Computed values

CrFeB2 [I41md], -1% uniaxial strain along [110] by DFT (PBE) -> magnetic moment 0.5 Bohr magnetons per atom
C2 Co1 Mn1 O6 [R$\bar{3}$], (0001) plane strained biaxially by -1.5% by DFT (PBE) -> magnetic moment 0.2 Bohr magnetons per atom
Fe1 Ga1 Sc1 [Amm2] by DFT (PBE) -> magnetic moment 0.5 Bohr magnetons per atom
Mn1 V1 Zn6 [P4/mmm], (001) plane strained biaxially by -1.6% by DFT (PBEsol) (remark: doubtful) -> magnetic moment 0.2 Bohr magnetons per atom
pyrolusite (MnO$_2$), (001) plane strained biaxially by -0.5% by LDA+U -> magnetic moment 0.0 Bohr magnetons per atom
Co3 Fe5 [Im$\bar{3}$m] by r²SCAN+rVV10 -> magnetic moment 2.4 Bohr magnetons per atom
Fe2 Mn1 [P$\bar{3}$m1], under biaxial strain of -3% in the (0001) plane, other dimensions fixed by r2SCAN meta-GGA -> magnetic moment 1.8 Bohr magnetons per atom
Eu3Fe2Rh6B6 [Fmmm] by PBE+U -> magnetic moment 1.2 Bohr magnetons per atom
Cs1 F5 Mn1 [Pmc2$_1$] by PBE+U -> magnetic moment 0.4 Bohr magnetons per atom
Co2 Ni1 Rh1 [Pmm2], +1.2% [010] uniaxial strain by DFT (PBE) -> magnetic moment 1.2 Bohr magnetons per atom
Co1 Ge1 Mn1 [P6$_3$/mmc] by DFT (PBEsol) -> magnetic moment 1.0 Bohr magnetons per atom [experiment: saturation moment per atom 0.92 μB (Ni2In type, approximate)]
B2 Fe1 Pt1 [Amm2] by DFT (PBE) -> magnetic moment 0.3 Bohr magnetons per atom
Bi1 Mn1 Sb1 Te4, two-dimensional structure by LDA (VWN) -> magnetic moment 0.7 Bohr magnetons per atom
Se8 Sn1 V1 Zr2 [P$\bar{3}$m1] by DFT-LDA -> magnetic moment 0.0 Bohr magnetons per atom
Al2 Co1 Ir1 [P4/mmm], +2% [110] uniaxial strain by WC -> magnetic moment 0.1 Bohr magnetons per atom
V2Mo4TlO17 [P-3m1] by PBE+U -> magnetic moment 0.0 Bohr magnetons per atom
NiAs-type MnSe, -0.5% [1$\bar{1}$00] uniaxial strain by DFT (PBE) -> magnetic moment 0.0 Bohr magnetons per atom
Cr1 Se4 V1 [Imma], at 0.5 gigapascals by HSE06 hybrid DFT -> magnetic moment 0.6 Bohr magnetons per atom
La1 Mn1 Ru1 Si2 [I$\bar{4}$m2] by r2SCAN meta-GGA -> magnetic moment 0.5 Bohr magnetons per atom
Cu1 O4 Zn3 [P3m1] by DFT (PBE) -> magnetic moment 0.1 Bohr magnetons per atom
Co1 Fe4 Ni3 [I4/mmm] by WC -> magnetic moment 1.7 Bohr magnetons per atom
Co1 Se1, two-dimensional structure by DFT (PBE) -> magnetic moment 0.2 Bohr magnetons per atom
Na1 Ni1 O2 [Cmcm], AFM, alternating (001) planes by DFT (PBEsol) -> magnetic moment 0.0 Bohr magnetons per atom
Co1 F6 K1 Zn1 [C2/m] by r2SCAN meta-GGA -> magnetic moment 0.0 Bohr magnetons per atom